Calculated properties

compound & space group & theory & density [g/cm³] & energy above competing phases [meV/atom] & cohesive energy [eV/atom] \\
\hline
HgSnF6 & P-1 & DFT (r2SCAN) & 6.72 & 12 & 3.41 \\